crystal, symmetry, method, remark, alloy formation enthalpy from the C2/m parent compounds HgTcF6 and HgMnF6 [meV/atom]
Hg2MnTcF12, C2/m, DFT-LDA, doubtful: it includes the strain energy of another functional's geometry, 4.049